{"formula": "Ba₂CaB₂N₄", "sg": "#65", "case": "(100)-oriented surface", "xc": "r²SCAN+rVV10", "γ_surf [J/m^2]": 1.14}